Computed values

| crystal | symmetry | method | volume [Å³ per atom] |
|---|---|---|---|
| Li8NpO6 | R-3 | r2SCAN meta-GGA | 9.6 |
| Zr2Rh3Au | P-3m1, trigonal | r2SCAN meta-GGA | 16.6 |
| CsPbPdCl6 | C2, monoclinic | r2SCAN+rVV10 | 32.5 |
| Ra2AmTaO6 | I4/m, tetragonal | r2SCAN meta-GGA | 16.2 |
| La6Mg23N | Fm-3m, cubic | r2SCAN meta-GGA | 25.4 |
| MgCu4As2 | P42/mnm, tetragonal | r2SCAN meta-GGA | 14.8 |
| SrSeS2 | C2/c, monoclinic | r2SCAN+rVV10 | 27.5 |
| La3Ni2Zn | P21/c, monoclinic | r2SCAN meta-GGA | 23.0 |
| SrCaAu4 | P6/mmm | r2SCAN meta-GGA | 24.0 |
| FeBON | P4/nmm, tetragonal | r2SCAN meta-GGA | 8.3 |
| C15H13ClN2O | P21, monoclinic | r2SCAN+rVV10 | 10.0 |
| Hf5Co4Pd | P4/mmm, tetragonal | r2SCAN meta-GGA | 16.4 |